Simulation summary

Compound & Symmetry & System & Method & Remark & Result & observed \\
\hline
NbTiCa2Se6 & P-3m1 & - & DFT (PBE) & - & density of states at the Fermi level 0.167 states/eV per atom & - \\
PtCoHfSi2 & I-4m2 & - & DFT-LDA & - & density of states at the Fermi level 0.532 states/eV per atom & - \\
ScV & R-3m & - & r2SCAN meta-GGA & doubtful & density of states at the Fermi level 1.251 states/eV per atom; Fermi velocity averaged over the Fermi surface 3.430 10⁵ m/s & - \\
CuAgTi2 & P4mm & - & r2SCAN meta-GGA & - & density of states at the Fermi level 0.582 states/eV per atom; Fermi velocity averaged over the Fermi surface 3.834 10⁵ m/s & - \\
NbHf3C4 & Pm-3m & - & DFT (PBEsol) & doubtful & density of states at the Fermi level 0.201 states/eV per atom & - \\
TaW & Cmmm & - & r2SCAN meta-GGA & - & density of states at the Fermi level 0.727 states/eV per atom; Fermi velocity averaged over the Fermi surface 6.518 10⁵ m/s; GH 70.54 GPa; Hill Young's modulus EH 193.8 GPa; Poisson's ratio νH in the Hill approximation 0.373; polycrystalline P-wave velocity 4.399 km/s & - \\
tetragonal BaNi2As2 & I4/mmm & at 8 GPa & DFT (PBEsol) & - & density of states at the Fermi level 0.722 states/eV per atom & - \\
Al & Cmcm & - & TPSS & - & density of states at the Fermi level 0.401 states/eV per atom; Fermi velocity averaged over the Fermi surface 12.29 10⁵ m/s & - \\
NbTa & Cmmm & - & WC & - & density of states at the Fermi level 1.382 states/eV per atom; Fermi velocity averaged over the Fermi surface 5.465 10⁵ m/s & - \\
NiAlNb2 & Pmm2 & external pressure of 8 GPa & DFT-LDA & - & density of states at the Fermi level 0.943 states/eV per atom; Fermi velocity averaged over the Fermi surface 2.656 10⁵ m/s & - \\
InTlAsBr & Fmmm & +2% biaxial strain parallel to (100) & DFT (PBE) & - & density of states at the Fermi level 0.160 states/eV per atom; average in-plane stress (tensile positive) 0.579 GPa & - \\
rock-salt MoN & Fm-3m & using the TiN cell parameters & DFT (PBEsol) & - & density of states at the Fermi level 0.755 states/eV per atom; Fermi velocity averaged over the Fermi surface 6.742 10⁵ m/s & - \\
BaAu5 & P6/mmm & - & DFT (PBEsol) & - & density of states at the Fermi level 0.498 states/eV per atom & - \\
ZrNbCN & P4/mmm & uniaxial strain ε = -1.5% along [100] & r2SCAN meta-GGA & - & density of states at the Fermi level 0.345 states/eV per atom; Fermi velocity averaged over the Fermi surface 8.099 10⁵ m/s & - \\
CaCu5-type Cu5Sr & - & - & DFT (PBEsol) & doubtful & density of states at the Fermi level 0.501 states/eV per atom & - \\
W3Al & Fm-3m & - & WC & - & density of states at the Fermi level 0.846 states/eV per atom; Fermi velocity averaged over the Fermi surface 4.673 10⁵ m/s & - \\
antiperovskite NiFe3N & - & uniaxial strain ε = +1.5% along [110] & DFT (PBEsol) & doubtful & density of states at the Fermi level 1.059 states/eV per atom & - \\
L12 FeNi3 & - & -3% biaxial strain parallel to (001) & DFT-LDA & - & density of states at the Fermi level 0.783 states/eV per atom; Fermi velocity averaged over the Fermi surface 3.026 10⁵ m/s; degree of spin polarisation around EF -60.21 %; largest on-site spin moment 2.781 μ_B & unstrained Fe0.25Ni0.75 (Pm-3m): ordered moment = 3.1 μB (single crystal, for Fe, 300 K, atomically ordered, neutron scattering) \\
ZrHfCSe & R3m & biaxially strained by +2.4% in the (0001) plane, cell otherwise fixed & DFT (PBEsol) & doubtful: the smearing may have much effect on the result & density of states at the Fermi level 0.231 states/eV per atom & - \\
SiTi & Fm-3m & - & RPBE & - & density of states at the Fermi level 0.276 states/eV per atom; Fermi velocity averaged over the Fermi surface 3.248 10⁵ m/s & - \\
SnHgGa2 & Cm & - & DFT (PBEsol) & - & density of states at the Fermi level 0.422 states/eV per atom & - \\
FePdAgIn & F-43m & at 8 GPa & DFT (PBEsol) & - & density of states at the Fermi level 0.744 states/eV per atom; Fermi velocity averaged over the Fermi surface 3.762 10⁵ m/s; degree of spin polarisation around EF -58.17 %; largest on-site spin moment 2.988 μ_B & - \\
TiTaC2 & R-3m & - & DFT (PBEsol) & - & density of states at the Fermi level 0.298 states/eV per atom; Fermi velocity averaged over the Fermi surface 7.303 10⁵ m/s & - \\
AlGaMn2Ge2 & P4mm & -0.8% biaxial strain parallel to (110) & DFT-LDA & - & density of states at the Fermi level 0.850 states/eV per atom; degree of spin polarisation around EF -73.69 %; largest on-site spin moment 1.574 μ_B & - \\